[r2SCAN+rVV10] α-cristobalite SiO2(101) with 4.9 Q³ silanols/nm², N atom (in C9H23HfN3; bonded to 2 C and Hf) of the adsorbed product of the step O-Hf(NEtMe)3* + H → O-Hf(NEtMe)2(NMeCHMe)* + H2 (earlier: Hf(NEtMe)4 binds at O-H and loses NEtMe as HNEtMe), coverage 0.61 × 10¹⁴ cm⁻² (remark: the product may have lower forms): min. N-C bond distance = 1.45 Å, d_max(N–C) = 1.46 Å, bonded N–Hf distance = 2.02 Å, height above the topmost non-hydrogen atom of the adsorbate-free surface = 2.5 Å
[r2SCAN+rVV10] clean (-111)-oriented monoclinic HfO2 surface, N atom (in C9H17HfN2; bonded to 2 C and Hf, and to Hf of the surface; one of 2 alike) of the adsorbed product of the step HfCp(NMe2)3 → Hf(C5H5)(NMe2)2* + NMe2*, coverage 0.76 × 10¹⁴ cm⁻² (remark: the product may have lower forms): min. N-C bond distance = 1.46 Å, d_max(N–C) = 1.47 Å, bonded N–Hf distance = 2.24 Å, r(N_ads–Hf_surf) = 2.29 Å, height above the topmost non-hydrogen atom of the adsorbate-free surface = 1.3 Å
[r2SCAN+rVV10] O-precovered Ru(0001) (0.25 ML, hcp sites, 2×2), N atom (bonded to 2 C and Ti; one of 2 alike) of intact adsorbed Ti(NMe2)4, coverage 0.99 × 10¹⁴ cm⁻²: min. N-C bond distance = 1.44 Å, d_max(N–C) = 1.45 Å, bonded N–Ti distance = 1.90 Å, height above the topmost non-hydrogen atom of the adsorbate-free surface = 2.6 Å